Calculations on In substituting for Sn (site 1 of 2) in Sn2Si4CGe5 (P1) (1 in 4) with PBE yield an a of 3.834 Å, a unit cell dimension b of 6.960 Å, a c-axis lattice parameter of 10.61 Å, a mean separation between the doped site and its nearest neighbour (NN) of 2.257 Å and a relative change in volume per atom of -0.372 %.
Calculations on the Si_B defect in a sheet of BN (6.25% Si substitution) with LDA yield a VBM depth below vacuum of 4.59 eV.
With PBEsol, we obtain for tetragonal ordered CaTe₀.₅Se₀.₅ (P4/mmm) a D_calc of 4.185 g/cm³, an average nearest-neighbour interatomic distance of 3.052 Å, an average distance from Te to its 6 nearest neighbors of 3.052 Å and an average distance from Se to its 6 nearest neighbors of 3.052 Å.
Calculations on orthorhombic ordered Hf₀.₇₅Ti₀.₂₅O₂ (Immm) with PBEsol yield an a of 6.276 Å, a unit cell dimension b of 6.727 Å, a c-axis lattice parameter of 6.730 Å, a D_calc of 8.314 g/cm³, an average nearest-neighbour interatomic distance of 2.008 Å and a shortest interatomic contact of 1.970 Å.